DFT results

Crystal, Symmetry, Case, Theory, Result
tetragonal YFe2Al2, I4/mmm, spins alternating (110) planes, r2SCAN meta-GGA, calculated electronic band gap 0.00 eV
monoclinic As3N5, C2/c, -, SCAN, directionally averaged hole effective mass (harmonic mean) 1.006 m_0